formula, case, functional, remark, energy of the substitutional B above the most stable state of B there [eV], energy of the interstitial B above the most stable state of B there [eV]
B diffusion along the coincidence interface of Rh(111) with bcc Ta(110), "6:5 surface cells in registry, relative rotation 19.5°, tantalum strained by -0.4% and -2.4%", PBEsol, the same calculation in r2SCAN missed its lab check; an idealized interface, 0.79, 0.00
B diffusion along the coincidence interface of Ru(0001) with Si-terminated 3C-SiC(111), "matched at 4:3 surface cells, rotated by 30°, SiC strained by 1.4% and 1.4%", RPBE, the same calculation in r2SCAN missed its lab check; an idealized interface, 1.44, 0.00
B transport along the (11-22)/[1-100] symmetric tilt grain boundary in hexagonal close-packed Ru, -, r2SCAN, this method missed its lab check, 1.96, 0.00
diffusive transport of boron along the Ir(111)/TiN(111) coincidence interface (TiN terminated by N), "periodic interface cell with 16:13 surface cells, 13.9° between the lattices, TiN strain 0.8% × 0.8%", PBEsol, the same calculation in r2SCAN missed its lab check; an idealized interface, 0.00, 0.13